Computed values

When a surface O atom (bonded to H and 2 Al, and to Hf of the adsorbate; donating an H bond to N; level with the adsorbate-free surface's top heavy atom) beside the adsorbed product of the step O-H* + O-Hf(NEtMe)3* → (O)2Hf(NEtMe)2* + HNEtMe (earlier: Hf(NEtMe)4 binds at O-H and loses NEtMe as HNEtMe) on hydroxyl-covered (0001) face of alpha-Al$_{2}$O$_{3}$ bearing 15.3 bridged OH groups per square nanometre (0.73 nm⁻² coverage) is calculated with r²SCAN on r²SCAN+rVV10 geometries (remark: the product may have lower forms), the initial-state Bader charge of O (no core hole) is -1.49 e and the QTAIM charge of O in the presence of the core hole, including the hole's charge is -0.93 e.
We ran r²SCAN+rVV10 on a 3-atom Mn cluster on Cu(111) (lowest form found, unreacted with the surface) (remark: this method missed its lab check) and found that its binding energy per atom relative to isolated adatoms (positive = bound) is 0.12 eV, its ΔE for detaching one adatom to infinite separation on the surface is 0.35 eV and its binding energy per atom relative to free atoms (positive = bound) is 2.82 eV.
We ran r²SCAN + spin-orbit coupling + Boltzmann transport on ε-NiIn in P6/mmm (remark: the same calculation in r2SCAN missed its lab check) and found that its λ$_{a}$ at 295 K, electron mean free path from (ρλ)_a/ρ$_{ph}$,a is 13.0 nm, its λ$_{c}$ at 295 K, electron mean free path from (ρλ)_c/ρ$_{ph}$,c is 17.1 nm, its λ$_{e}$ along a (current-weighted, T = 295 K) is 15.9 nm and its λ$_{e}$ along c (current-weighted, T = 295 K) is 18.5 nm.
When gaseous RuEt(CO) (name: carbonyl(ethyl)ruthenium) is calculated with ωB97M-V//ωB97X-D3(BJ), the ruthenium 4d content of the orbital vacated by vertical electron removal is 96 % and the root-mean-square (RMS) radius of the orbital from which the electron is removed in vertical ionization is 1.1 Å.
When the gas-phase protolysis Co(CH2CHCH2)(CO)3 + CH3OH → Co(CH3O)(CO)3 + CH3CHCH2 is calculated with ωB97X-D3(BJ), the entropy of activation at 298 K with respect to the free reactants (singlet channel, 1 bar standard state) is -165.5 J/(mol K) and the change in zero-point energy on going from the free reactants to the singlet transition state is -9.8 kJ mol⁻¹.
When the removal of one surface atom as HfBr4(g) on a-HfO$_{2}$ surface after ligand exchange of 5.0 OH/nm² by Br, starting from 6.7 OH/nm² (1.20 nm² slab cell) is calculated with RPBE//r²SCAN+rVV10 (remark: not checked against measurements; a rebuilt layer, which a real surface needn't reach; an upper bound; one patch of a glass that a learned potential made), the lowest removal energy found among the sites, with any ligands supplied by the surface is 3.87 eV.
When a 5-atom Pt cluster on bare wurtzite ZnO(10-10) (lowest heaped or upright form) is calculated with r²SCAN+rVV10, the smallest Pt-Pt separation within the cluster is 2.48 Å, the minimum distance to surface O atoms is 2.06 Å, the cluster charge by Bader (QTAIM) partitioning is -0.09 e, the net Hirshfeld spin moment of the cluster is 0.1 Bohr magnetons and the cluster/support interaction energy with the isolated cluster kept at its adsorbed geometry (positive for attraction) is 7.38 eV.
When the gas-phase dissociative electron attachment e⁻ + SF2 → SF⁻ + F is calculated with CCSD(T)//ωB97X-D3(BJ) (remark: not checked against measurements), the thermochemical onset at 0 K is 1.56 eV.
We ran dielectric-dependent range-separated hybrid r²SCAN on Si_S in free-standing monolayer 1T-HfS$_{2}$ (remark: such values missed their lab check) and found that its (0/+2) thermodynamic transition level above the valence band edge is 1.91 eV, its (0/+2) thermodynamic transition level below the conduction band edge is 1.14 eV and its vacuum-referenced (+2/0) charge transition level is -5.58 eV.
When an adatom of S on free-standing monolayer MoS2 (2H) under 4% biaxial tension is calculated with r²SCAN+rVV10 (remark: not checked against measurements), the formation energy in the 0 charge state from α-S is 0.98 eV, the E$_{form}$ of the neutral defect, Mo-rich is 2.29 eV and the E$_{form}$ of the neutral defect, S-rich is 0.98 eV.
We ran r²SCAN+rVV10 on rescaled rev-vdW-DF2 geometries on the (100) face of iridium with one tungsten atom incorporated substitutionally in its first atomic layer (remark: the same calculation in rev-vdW-DF2 missed its lab check on pure metals; the real surface reconstructs, unlike this one) and found that its substitution energy of W for Ir relative to bulk W and bulk Ir is -0.27 eV and its solute segregation energy (zero at the corresponding site 3.8 Å deep, negative where this site is more stable) is 0.68 eV.
We ran r2SCAN on layered hexagonal (held flat) Al0.67Sc0.33N with B on 8.33% of the cation sites (clamped to the wurtzite phase's (0001) plane at 0% biaxial strain, one quasi-random Al28Sc16B4N48 cell) (remark: not checked against measurements) and found that its a-axis length is 3.247 Å and its lattice parameter c is 4.630 Å.